rhombohedral Pb₂ZrTiO₆ [R3m], missing O atom, site multiplicity 9, Wyckoff letter b, coordinates 0.17, 0.83, 0.29
functional: r2SCAN with HSE06 band edges
remark: further charges may be stable
(+2/0) charge transition level above the VBM: 2.82 eV
(+2/0) charge transition level below the CBM: 1.06 eV

monoclinic Tc₃Se₄I [P2₁/c], missing I atom
functional: r2SCAN+rVV10 with HSE06 band edges
ZPL (e⁻ capture at q = +1): 0.75 eV
relaxation energy E_rel (electron capture, initial charge +1): 0.02 eV
peak photon energy emitted if electron capture by the +1 charge state is radiative: 0.73 eV
photoluminescence linewidth at room temperature for recombination of a conduction-band electron with the defect in charge state +1: 0.08 eV